Formula, Space group, Theory, Result
CsTaS3, No. 19, r2SCAN+rVV10, net spin moment 0.00 μ_B/atom
Li2MnAs, No. 216, PBE, maximum local magnetic moment 3.55 Bohr magnetons; volume magnetization μ0M 0.80 T; absolute DOS spin polarization at EF 74 %; min(E_non-FM) − EFM 55 meV per magnetic atom